According to rSCAN, trigonal LaLiSTe (space group No. 156) has a calculated smallest direct gap of 3.013 eV.